Crystal & Symmetry & Functional & Formation energy [eV per atom] \\
\hline
Y-Ni-Pd-Al compound Y3Ni2PdAl3 & #174 & r2SCAN & -0.73 \\